monoclinic ordered CdSn0.5Ge0.5N2 (1 0 0) [Pc]
functional: r2SCAN+rVV10
surface energy: 1.76 J/m2

tetragonal MgAl2Te4 (2 1 1) [I-4]
functional: r2SCAN+rVV10
surface energy: 0.56 J/m2

monoclinic Na2Ti4O9 [P2_1/m]
functional: r2SCAN+rVV10
density: 3.38 g/cm³
energy above competing phases: 23 meV/atom
cohesive energy: 6.28 eV/atom

triclinic MgSc8SiS10 [P-1]
functional: DFT (r2SCAN)
volume: 19.8 Å³/atom